formula, symmetry, case, theory, C* value in CIELAB colour space, solar absorptance αs (flat surface) [%], luminous transmittance in daylight (10 nm film) [%], width of the photon-energy range with indefinite permittivity [eV], absolute reflectance anisotropy between polarizations at 633 nm [points]
La₄InAl₃, Amm2, "wavelength: 633, thickness: 10", r2SCAN, 1, 38, 19, 0.00, 3